[PET-OMat-S (machine-learned potential)] Ag3VF7 (space group Cm, No. 8): volume = 15.4 Å³ per atom